Q: What does LDA give for MgYPdCu in F-43m (remark: without LO-TO splitting)?
A: The highest-frequency Γ mode without LO–TO splitting is 242 cm⁻¹.

Q: What does PET-OMAD-S (machine-learned potential) give for Ti6InPb in Pm-3 (remark: without LO-TO splitting)?
A: The highest-frequency Γ mode without LO–TO splitting is 271 cm⁻¹.

Q: What does PBEsol give for BaTi2Ir2 in I4/mmm (remark: without LO-TO splitting)?
A: The highest-frequency Γ mode without LO–TO splitting is 290 cm⁻¹.

Q: What does PET-MAD-S 1.6 (machine-learned potential) give for orthorhombic Sc2HfRu3Si3 in Amm2 (remark: without LO-TO splitting)?
A: The highest-frequency Γ mode without LO–TO splitting is 374 cm⁻¹.

Q: What does MACE-MPA-0 (machine-learned potential) give for Rb2LaScS4 in P2/m (remark: without LO-TO splitting)?
A: The highest-frequency Γ mode without LO–TO splitting is 266 cm⁻¹.

Task: estimate the SevenNet-l3i5 (machine-learned potential) result for tetragonal MgMo2Rh3 in P4/mmm (remark: without LO-TO splitting).
Answer: highest-frequency Γ mode without LO–TO splitting 241 cm⁻¹

Task: estimate the HSE06 result for tetragonal YZr2Al in P4/mmm (keeping the ScZr2Al lattice) (remark: without LO-TO splitting).
Answer: highest-frequency Γ mode without LO–TO splitting 259 cm⁻¹

Task: estimate the r²SCAN result for tetragonal MgAg2GeS4 in I-42m (remark: without LO-TO splitting).
Answer: highest-frequency Γ mode without LO–TO splitting 371 cm⁻¹